## amorphous InGaZnO4 of low density (5.53 g/cm³), O atom (bonded to 3 Ga; 2.98 Å from the defect) at an O vacancy (charge 0; the missing O was bonded to 1 In, 1 Ga and 2 Zn; nearest metals Ga at 1.6 Å, Zn at 1.8 Å, In at 2.2 Å, Zn at 2.6 Å and Ga at 3.5 Å)
HSE06 on r2SCAN geometries results
remark: such values missed their lab check; a learned potential made the glass
nuclear quadrupole coupling constant C_Q of ¹⁷O: 5.40 MHz